DFT results

SevenNet-l3i5 (machine-learned potential) predicts that spinel Mg2GeO4 has a formation energy of -2.33 eV atom⁻¹. DFT-LDA gives BaAgO4 in No. 2 a formation energy of -1.31 eV atom⁻¹. r2SCAN meta-GGA predicts that ordered Mg0.4Cd0.2Zn0.4Se in No. 119 has a formation energy of -1.06 eV atom⁻¹. DFT (PBEsol) gives Mg4Al in Immm a formation energy of 0.02 eV atom⁻¹. rVV10 gives ordered AlP0.5As0.25Sb0.25 in No. 121 (remark: doubtful: it includes the strain energy of another functional's geometry) a formation energy of -0.46 eV atom⁻¹. SevenNet-l3i5 (machine-learned potential) predicts that TaNi2B2 in No. 139 has a formation energy of -0.61 eV atom⁻¹. LDA+SOC gives Fr2AsCl5 in No. 107 (remark: doubtful: it includes the strain energy of another functional's geometry) a formation energy of -1.50 eV atom⁻¹. GAM gives Ba2SrMg2Sb4 in No. 12 a formation energy of -0.47 eV atom⁻¹. DFT-LDA gives YScAuAg in No. 216 a formation energy of -0.60 eV atom⁻¹. DFT-LDA predicts that Ni2Cu2Ge in No. 164 (remark: doubtful: it includes the strain energy of another functional's geometry) has a formation energy of 0.00 eV atom⁻¹. DFT (PBEsol) gives Ti2Si in No. 189 a formation energy of -0.74 eV atom⁻¹. r2SCAN meta-GGA gives Ti3PtN in No. 221 a formation energy of -1.35 eV atom⁻¹. DFT (PBEsol) gives LiZnPtSn in F-43m a formation energy of -0.53 eV atom⁻¹. optB88-vdW predicts that BaSrPtBr in No. 11 (remark: doubtful: it includes the strain energy of another functional's geometry) has a formation energy of -1.47 eV atom⁻¹. DFT (PBEsol) predicts that CsAuZnTe2 in No. 67 has a formation energy of -0.54 eV atom⁻¹. PET-OMAD-S (machine-learned potential) gives Ta3Cd in No. 65 a formation energy of 0.08 eV atom⁻¹. BEEF-vdW predicts that Mo6PtCu in No. 200 has a formation energy of 0.03 eV atom⁻¹. HSE06+D3(BJ) predicts that ordered Bi2S0.5Se1.5Te in No. 160 has a formation energy of -0.36 eV atom⁻¹. AM05 gives ordered AlP0.8As0.2 in No. 119 (remark: doubtful: it includes the strain energy of another functional's geometry) a formation energy of -0.51 eV atom⁻¹. HSE06 hybrid DFT predicts that CdAlInS4 in No. 82 has a formation energy of -0.83 eV atom⁻¹. DFT-LDA predicts that InGaSbAs in P4/nmm (remark: doubtful: it includes the strain energy of another functional's geometry) has a formation energy of 0.02 eV atom⁻¹. PET-OMat-S (machine-learned potential) predicts that Sc2GaP in No. 63 has a formation energy of -1.04 eV atom⁻¹. SCAN+rVV10 predicts that BaCdSe2O6 in No. 148 has a formation energy of -1.65 eV atom⁻¹. r2SCAN meta-GGA predicts that Ba2GeSe4 in No. 40 has a formation energy of -1.57 eV atom⁻¹. r2SCAN meta-GGA gives ordered MoSn1.5Ge0.5 in No. 42 a formation energy of 0.09 eV atom⁻¹. DFT (PBEsol) predicts that ordered Zr0.25Ti0.75S2 in No. 166 has a formation energy of -1.40 eV atom⁻¹. rVV10 gives FrBiBr6 in R-3 a formation energy of -0.99 eV atom⁻¹. PET-MAD-S 1.6 (machine-learned potential) predicts that CaMg2Au2 in No. 139 has a formation energy of -0.64 eV atom⁻¹. r2SCAN meta-GGA predicts that SrSnO3 in R-3 has a formation energy of -2.42 eV atom⁻¹. DFT (PBEsol) gives LiZrIrPb in F-43m a formation energy of -0.54 eV atom⁻¹. HSE06 hybrid DFT predicts that LiK2BiF6 in No. 148 has a formation energy of -2.71 eV atom⁻¹. MACE-MPA-0 (machine-learned potential) predicts that CrPb4 in Im-3m (remark: not the ground state) has a formation energy of 0.36 eV atom⁻¹.